* the reaction cyclo[CCCCHCH(O)CH]* → cyclo[CCCCCH(O)CH]* + H* on Mo(110): r2SCAN+rVV10//rev-vdW-DF2 (remark: not checked against measurements) ΔE_rxn (species adsorbed separately) -0.27 eV
* F-covered W(110) (0.9 F atoms per nm² on the terrace), etch step *W + *F → WF(g) (the W is an adatom, and takes F from the terrace), 1.13 nm² cell: rev-vdW-DF2//r2SCAN+rVV10 (remark: not checked against measurements; the open-shell product is less sure) reaction energy to the separated products 6.83 eV, desorption energy of the gas-phase product from its most stable adsorbed configuration found 7.46 eV
* bare Ru(0001) surface, reaction Ru(tmm)(CO)3 → C7H5O3Ru* + H* (by C-H scission; Ru(tmm)(CO)3 = tricarbonyl(trimethylenemethane)ruthenium) at a full inhibitor layer of pivalic acid (bound by tBuCOOH → C5H9O2* + ½ H2; 3.8 per nm²), less one molecule per cell,, 1.57 nm² cell: rev-vdW-DF2//r2SCAN+rVV10 (remark: not checked against measurements; the inhibitors move aside, over an unknown barrier) reaction energy before product desorption, relative to the separated reactants -0.48 eV
* the reaction C2H5* → CH3CH* + H* on Ni/Si-terminated NiSi(111): rev-vdW-DF2 (remark: not checked against measurements) ΔE_rxn (species adsorbed separately) 0.13 eV
* Rh(CH2CHCH2)3* → Rh(CH2CHCH2)2* + CH2CHCH2* on Rh(211): rev-vdW-DF2 (remark: this method puts whole depositions too far uphill) ΔE_rxn (species adsorbed separately) -1.31 eV
* amorphous SiO2 with 4.1 OH groups per square nanometer, reaction O-H* + (O)2TaCl3* → (O)3TaCl2* + HCl (later ligand exchange; following O-H* + TaCl5 → O-TaCl4* + HCl and then O-H* + O-TaCl4* → (O)2TaCl3* + HCl; the grafted Ta is bonded to two O of the surface), 1.45 nm² cell: RPBE//r2SCAN+rVV10 (remark: not checked against measurements; may be largely strain; one patch of a glass that a learned potential made) reaction energy to the separated products 0.66 eV, reaction energy ΔE before by-product desorption, products adsorbed 0.76 eV, desorption energy E_des (gaseous product) -0.10 eV
* CH3CHCH2(a) → CH3CHCH(a) + H(a) on RhAl(110)-Al/Rh: r2SCAN+rVV10//rev-vdW-DF2 (remark: not checked against measurements) ΔE_rxn (species adsorbed separately) 0.10 eV
* Si(100)-(2×1):Cl with one Cl on each dimer atom, etch step (*Ge)2(*SiCl)SiCl → the surface without it + SiCl2(g) (SiCl2 leaving, with its neighbour's Cl; Ge in place of two of the site's Si neighbours), 1.18 nm² cell: rev-vdW-DF2//r2SCAN+rVV10 (remark: r2SCAN+rVV10 missed its lab check on desorption; for the first to leave a perfect terrace) reaction energy to the separated products 4.40 eV, desorption energy of the product molecule 0.53 eV
* the reaction CH3CHCH3* → CH3CCH3* + H* on N/Ti-terminated TiN(100): rev-vdW-DF2 (remark: not checked against measurements) ΔE_rxn (species adsorbed separately) 1.39 eV
* elementary step SiFN(CH3)2* + * → SiN(CH3)2* + F* on NbSi2(10-12) with Si termination: RPBE//rev-vdW-DF2 (remark: not checked against measurements) ΔE_rxn (species adsorbed separately) -0.20 eV
* Si0.5Ge0.5(100) (2×1) reconstruction with one F on each atom of the dimers, etch step (*Si)2GeF2 → the surface without it + GeF2(g) (GeF2 leaving; once the site has reacted with 1 F2), at a site where one Ge atom starts bonded to F at 1.72, F at 1.77, Si at 2.39, Si at 2.40 Å, 1.22 nm² cell: r2SCAN+rVV10 (remark: not checked against measurements; one random arrangement of the alloy) E_rxn to the adsorbed product state 1.65 eV